Calculated properties

DFT-HSE06 run on Sr3SnS4 (R3m) finished: calculated smallest direct gap = 1.65 eV, calculated band gap including spin-orbit coupling = 1.47 eV
r2SCAN+rVV10 run on thallium tungstate (P-3m1) finished: largest principal effective mass of holes = 3.31 m₀, VB1–VB2 splitting at the VBM = 0.98 eV, minimum CB to CB+1 separation ΔE_min around the CBM = 0.28 eV, smallest separation ΔE_min to the next band for near-edge hole states = 0.46 eV, abs(E_c↑ − E_c↓) = 0.00 eV, depth of the highest opposite-spin valence state below the valence band maximum = 0.00 eV
Boltzmann equation in PET-MAD (on a structure that the potential relaxed and DFT didn't) run on Na3CuO2 (Ibam), temperature: 300 finished: phonon mean free path at which the normalized cumulative κ_L reaches 0.5 (BTE with an MLFF, T = 300 K) = 14.4 nm
DFT-r2SCAN run on Ca6HgSI6Cl6 (R-3) finished: formation energy from the elements = -2.04 eV/atom
DFT-r2SCAN run on MoPd4Pt4 (I4/mmm) finished: volume per atom = 15.0 A^3/atom
DFT-r2SCAN run on Ba6B14O27 (C2) finished: total magnetic moment per atom = 0.00 μB/atom
r2SCAN+rVV10 run on Cs3Pt2Ge2Br (F-43m) finished: calculated VBM–CBM gap = 0.80 eV
DFT-r2SCAN run on NiPtIn2Sn2 (P-4m2) finished: total magnetic moment per atom = 0.00 μB/atom
DFT-PBEsol run on HgSb2 (P-3m1) finished: electron-phonon-coupling-weighted log-average phonon energy = 6.8 meV, λ_L (clean limit) = 41 nm, clean-limit coherence length = 439 nm, superconducting gap anisotropy on the Fermi surface = 46 %, electron–phonon coupling constant times mean square phonon energy = 61 meV²
r2SCAN+rVV10 run on chromium sulfide bromide (F-43m) finished: volume per atom = 22.0 A^3/atom
r2SCAN+rVV10 run on BaSb3 (C2/m) finished: ρ_calc = 6.00 g/cm³, formation energy ΔE_cp relative to the most competing phases = -18 meV/atom, atomization energy per atom = 3.35 eV/atom, electronic density of states at the Fermi level N(E_F) = 0.12 per eV per atom
DFT-r2SCAN run on Cd5Se4I2 (Pm) finished: electron DOS mass = 0.16 m₀, smallest principal value of the conduction-band effective mass tensor = 0.16 m₀, effective electron mass m_n* in the direction of largest mass = 0.19 m₀, CB to CB+1 separation ΔE at the CBM k-point = 1.39 eV, hole DOS mass = 3.09 m₀, lowest hole effective mass in any crystal direction = 1.10 m₀
isotropic Eliashberg theory in r2SCAN run on L12 Pt3Zn finished: superconducting critical temperature T_c (isotropic Migdal–Eliashberg, r2SCAN) = 1.4 K
r2SCAN, from the optical spectrum run on Hg3TaOF5 (Cm) finished: free-carrier plasma frequency ω_p = 2.66 eV
DFT-r2SCAN run on tin tungstate (P213) finished: formation energy from the elements = -2.00 eV/atom; vs measured: SnWO4 (phase not stated): formation enthalpy = -2.009 eV/atom (298 K)
DFT-r2SCAN run on Fr2YAcS4 (R-3m) finished: total magnetic moment per atom = 0.00 μB/atom